{"formula": "surface-bound CHOH on aluminum-terminated Al3Ti(110)", "xc": "rev-vdW-DF2", "work function change on adsorption (one adsorbate per 1.4 nm²) [eV]": -0.25, "highest harmonic wavenumber of the adsorbate [cm-1]": 3593}